crystal, case, functional, remark, ¹⁷O Fermi contact term [MHz], smallest-magnitude principal component of the oxygen-17 hyperfine interaction [MHz], intermediate-magnitude principal value of the ¹⁷O hyperfine tensor [MHz], largest-magnitude principal value of the ¹⁷O hyperfine tensor [MHz]
low-density amorphous InGaZnO4 (4.75 g/cm³), "O atom (neighbours Ga at 1.96 Å (which has 5 O), In at 2.07 Å (5 O), In at 2.12 Å (4 O); H at 2.26 Å; 2.26 Å from the defect) at interstitial H (charge 0; as H on metal; nearest metals Zn at 1.8 Å, Zn at 1.8 Å, In at 2.7 Å, Ga at 2.9 Å and In at 3.1 Å)", HSE06 on r2SCAN geometries, a learned potential made the glass; the structure isn't a minimum in HSE06; this form is never the stable one in HSE06, -30.5, -9.8, -10.0, -71.8